Calculated properties

alpha-Al2O3, Rh substitutional on Al, electrically neutral by r2SCAN meta-GGA → shortest Rh–O distance around Rh (×3) 2.01 angstrom, longitudinal force constant ΦL(Rh–O) for the 3 O atoms nearest to Rh 12.6 eV/Å², Rh–O distance (4th to 6th nearest O atoms) 2.02 angstrom, Rh–O stretching force constant for the 4th to 6th nearest O atoms 11.8 eV/Å²
bixbyite In2O3, Rh substitutional on In, In site with S6 symmetry, neutral charge state by r2SCAN meta-GGA → shortest Rh–O distance around Rh (×6) 2.08 angstrom, longitudinal force constant ΦL(Rh–O) for the 6 O atoms nearest to Rh 5.7 eV/Å²